Computed values

Q: What does GGA-PBEsol give for CoSi (Pnma)?
A: The density of states within about 0.2 eV of the Fermi energy is 0.564 states/eV per atom, the near-E$_{F}$ spin polarization is -8.24 % and the maximum site-projected spin moment is 0.159 Bohr magnetons.

Q: What does HSE give for the (10$\bar{1}$0) surface plane of EuCdSn (P6$_{3}$mc) (16.9 Å thick film) (remark: doubtful)?
A: The density of states within about 0.2 eV of the Fermi energy is 0.260 states/eV per atom.

Q: What does BEEF-vdW give for the (100) surface of LaNbMnGe2 (I-4m2) (8.1 Å film)?
A: The density of states within about 0.2 eV of the Fermi energy is 0.733 states/eV per atom, the near-E$_{F}$ spin polarization is 12.07 % and the maximum site-projected spin moment is 3.181 Bohr magnetons.

Q: What does MS1 give for HfRhAs (P$\bar{6}$2m)?
A: The density of states within about 0.2 eV of the Fermi energy is 0.380 states/eV per atom.

Task: estimate the r²SCAN result for the (11-20) surface of Y3C (R-3m) (8.9 Å film).
Answer: density of states within about 0.2 eV of the Fermi energy 0.995 states/eV per atom

Task: estimate the BEEF-vdW result for Fe$_{2}$CoPt (I$\bar{4}$m2).
Answer: density of states within about 0.2 eV of the Fermi energy 0.872 states/eV per atom, average Fermi velocity 2.998 10⁵ m/s, near-E$_{F}$ spin polarization -58.17 % and maximum site-projected spin moment 2.709 Bohr magnetons

Q: What does HSE give for the (11-20) surface of Sc4PtNi2Au (R-3m) (11.4 Å film)?
A: The density of states within about 0.2 eV of the Fermi energy is 0.520 states/eV per atom.

Task: estimate the r²SCAN result for the (110) surface plane of MnP-type PtGe (Pnma) (6.2 Å thick film).
Answer: density of states within about 0.2 eV of the Fermi energy 0.360 states/eV per atom

Task: estimate the DFT-LDA result for the (001) surface plane of HfCoSi$_{2}$ (Cmcm) (7.8 Å thick film).
Answer: density of states within about 0.2 eV of the Fermi energy 0.539 states/eV per atom

Task: estimate the HSE result for the (10$\bar{1}$0) surface plane of Sc$_{3}$PtGa$_{5}$ (P$\bar{6}$2m) (17.2 Å thick film).
Answer: density of states within about 0.2 eV of the Fermi energy 0.306 states/eV per atom

Task: estimate the GGA-PBEsol result for the (11$\bar{2}$0) surface plane of ordered YTe$_{0.5}$S$_{0.5}$ (P6$_{3}$/mmc) (8.0 Å thick film).
Answer: density of states within about 0.2 eV of the Fermi energy 0.754 states/eV per atom

Q: What does r²SCAN give for the (11$\bar{2}$0) surface plane of Zr$_{2}$VC (P6$_{3}$/mmc) (6.4 Å thick film) (remark: doubtful)?
A: The density of states within about 0.2 eV of the Fermi energy is 0.597 states/eV per atom, the near-E$_{F}$ spin polarization is 28.66 % and the maximum site-projected spin moment is 2.560 Bohr magnetons.

Task: estimate the TASK result for Sr$_{2}$NbO$_{4}$ (I4/mmm).
Answer: density of states within about 0.2 eV of the Fermi energy 0.403 states/eV per atom

Q: What does MGGAC give for Sc$_{3}$Co$_{2}$Zn (P4/mmm)?
A: The density of states within about 0.2 eV of the Fermi energy is 0.412 states/eV per atom.

Task: estimate the HSE result for the (100) surface plane of Ag$_{2}$Sn (I4/mmm) (5.5 Å thick film).
Answer: density of states within about 0.2 eV of the Fermi energy 0.235 states/eV per atom

Q: What does r²SCAN give for the (100) surface plane of KAgF$_{3}$ (Pnma) (12.3 Å thick film)?
A: The density of states within about 0.2 eV of the Fermi energy is 0.239 states/eV per atom.